According to vdW-DF-cx, a sheet of Cu2Sb2Se5 (+2% biaxial strain in its plane) has an E_vac − EF of 5.1 eV.